Compound; Case; Functional; Remark; O 1s binding energy shift without final-state effects, relative to the O average in the defect-free film [eV]; Initial-state oxygen 1s core-electron binding energy minus that of the same atom without the defect [eV]
amorphous Ga-Zn oxide (Ga:Zn = 5:1); "O atom (bonded to 3 Ga; 2.50 Å from the defect) at an O vacancy (charge +2; the missing O was bonded to 3 Ga; nearest metals Ga at 1.9 Å, Ga at 2.2 Å, Ga at 2.3 Å, Ga at 3.0 Å and Ga at 3.5 Å)"; r2SCAN; "not checked against measurements; a learned potential made the glass; without the cell's charged background, about 0.2 eV higher per unit of positive charge; with the core hole its sign may differ"; -0.27; 0.28